## sigma-phase Ta2Al, +2.4% biaxial strain in the (110) plane
r2SCAN results
perpendicular strain ε_⊥ along the (110) normal: -1.630 %

## V3Co (space group Pm-3n), +1% biaxial strain in the (110) plane
MEAM (force field) results
volume per atom: 13.1 Å3/atom

## MgBe2S3 (space group Cc)
LC-ωPBE results
energy at which optical absorption first reaches 10 per micrometre: 10.53 eV
R at 589 nm: 8.672 %
RI at 589 nm: 1.835
extinction coefficient at 589 nm: 0.000
RI at 193 nm: 2.001
extinction coefficient at 193 nm: 0.000

## tetragonal Ru8Ni (space group I4/mmm)
PET-OMat-S (machine-learned potential) results
E_f: 0.12 eV/atom